Simulation summary

BaHfP₂ in R-3m by HSEsol -> density of states within about 0.4 eV of the Fermi level 0.110 states/eV per atom
Hf₆TiN₇ in R-3m, oxygen on the nitrogen site (site 2 of 4), doped with 4.76% oxygen by PBEsol -> density of states within about 0.4 eV of the Fermi level 0.323 states/eV per atom
K₂ScRuO₆ in Fm-3m, neutral scandium-on-ruthenium antisite defect, 40-atom supercell by PBEsol -> density of states within about 0.4 eV of the Fermi level 0.519 states/eV per atom
Sr₃BiS₄ in I4/mmm, neutral hydrogen interstitial defect, 32-atom supercell by r2SCAN+SOC -> density of states within about 0.4 eV of the Fermi level 0.125 states/eV per atom
Au₆AgSn₅ in Pm by r2SCAN -> density of states within about 0.4 eV of the Fermi level 0.346 states/eV per atom
CaLaGaSi in Amm2, neutral interstitial silicon, 28-atom supercell by r2SCAN -> density of states within about 0.4 eV of the Fermi level 0.430 states/eV per atom
Ag₅RhCo₆Al₄ in Fmm2 by PBEsol -> density of states within about 0.4 eV of the Fermi level 0.870 states/eV per atom, spin polarisation near the Fermi level -57.70 %, largest spin moment on one atom 1.699 μB
Ba₄Ca₈Al₃Pb in Cm by PBEsol -> density of states within about 0.4 eV of the Fermi level 0.952 states/eV per atom, energy of mixing from BaCa2Al and BaCa2Pb in the Cmcm structure 2.304 meV/atom